Crystal & System & Functional & Remark & ΔBE(In 3d5/2) vs. the substrate peak [eV] \\
\hline
bare InP(110) & surface In atom (bonded to 3 P, and to Cl of the adsorbate; 0.3 Å below the adsorbate-free surface's top heavy atom) beside the adsorbed product of the step TiCl4 → TiCl3* + Cl*, coverage 0.68 per nm² & HSE06 ΔSCF on r2SCAN+rVV10 geometries & its lab check passed, but had no case like this; the product may have lower forms & 0.09 \\